* YSbTe₄ [P6̄m2], P = 1.5 GPa: DFT (PBEsol) electronic DOS in a window of about ±0.2 eV centered on the Fermi energy 0.565 states/eV per atom
* Fe₂CaPAs [I4mm], uniaxial strain ∥ [100]: -1%: DFT (PBEsol) electronic DOS in a window of about ±0.2 eV centered on the Fermi energy 0.482 states/eV per atom, total energy per atom referenced to zero strain 1.111 meV atom⁻¹, applied uniaxial stress (σ > 0 for tension) -2.200 GPa
* MnAs₂FeO₆ [R3m]: PW91 electronic DOS in a window of about ±0.2 eV centered on the Fermi energy 0.213 states/eV per atom, spin polarization near EF -100 %, largest on-site spin moment 3.853 Bohr magnetons
* Ti₃TaSi₄ [Pmmm]: DFT (PBEsol) electronic DOS in a window of about ±0.2 eV centered on the Fermi energy 0.580 states/eV per atom